First-principles data

According to r²SCAN+rVV10, a PdGa(110) (P2<sub>1</sub>3)/indium oxide (110) (Ia-3) junction has a shortest distance across of 1.82 Å and an interface dipole of 0.56 eV.
At the r²SCAN+rVV10 level, a NbPd<sub>3</sub>(001) (I4/mmm)/CaZnF<sub>4</sub>(001) (I4<sub>1</sub>/a) junction (remark: this method failed a lab check: work of separation) shows a work of separation of 2.01 J/m².
According to r²SCAN+rVV10, F-43m BN(110) on Fm-3m Ni(110) (remark: this method missed its lab check) has an electronic permittivity of the film along the normal of 4.48.
According to r²SCAN+rVV10, a tin disulfide (0001) (P-3m1)/PbTi<sub>3</sub>O<sub>7</sub>(001) (P2<sub>1</sub>/m) junction has a work of separation of 0.48 J/m², a shortest distance across of 2.72 Å and an interface dipole of -0.66 eV.
At the r²SCAN+rVV10 level, P4/nmm NaMgAs(001) on Pmn21 Cu2MgSiS4(010) shows a work of separation of 0.34 J/m², a shortest distance across of 2.37 Å and an interface dipole of -0.95 eV.
According to r²SCAN+rVV10, 2L-CdSeO<sub>3</sub>(H<sub>2</sub>O) (remark: this method failed a lab check: normal stiffness) has a normal stiffness of 46.8 GPa/nm.
At the r²SCAN+rVV10 with HSE06 band edges level, an indium niobate (110) (P2/c)/lead sulfide (110) (Fm-3m) stack shows a valence offset (film less substrate) of -3.26 eV.
At the r²SCAN with HSE06 band edges level, Ir3Hf on amorphous SiO2 (remark: a learned potential made the glass; doubtful) shows a hole barrier of 4.917 eV.
At the a dielectric-dependent hybrid + spin-orbit coupling level, the La<sub>0.5</sub>Bi<sub>0.5</sub>Sc<sub>0.5</sub>In<sub>0.5</sub>O<sub>3</sub>–potassium tantalate heterointerface grown on KTaO<sub>3</sub>(001) shows a hole barrier from the first layer into the second of 0.892 eV, a calculated first layer's gap of 4.046 eV and a calculated second layer's gap of 3.775 eV.
At the r²SCAN+rVV10 level, an AlGaAs<sub>2</sub>(112) (P-4m2) [zincblende (110)]/silicon nitride (10-10) (P31c) junction shows a work of separation of 1.72 J/m², a shortest distance across of 1.91 Å and an interface dipole of 1.59 eV.
At the r²SCAN+rVV10 with HSE06 band edges level, an aluminum carbide (0001) (R-3m)/RbAgO(100) (I4/mmm) stack shows a valence offset (film less substrate) of 1.60 eV and a conduction offset (film less substrate) of 0.86 eV.
At the r²SCAN+rVV10 level, a LiPb(01-12) (R-3m)/dysprosium oxide (110) (Ia-3) junction shows a shortest distance across of 1.82 Å and an interface dipole of 1.56 eV.